Computed values

We ran HISS on a two-dimensional crystal of AuInTe2 (space group Pccm) (2 monolayers) and found that its ionization potential (IP) is 6.2 eV.